Computed values

Al diffusion along the Σ19 (116)[1-10] symmetric tilt grain boundary in bcc Mo was studied in r2SCAN (remark: this method missed its lab check), where its migration barrier of the Al_Mo–V_Mo complex in the [11̄0] direction equals 1.44 eV and its migration activation energy Em of interstitial(cy) Al parallel to [11̄0] equals 1.21 eV.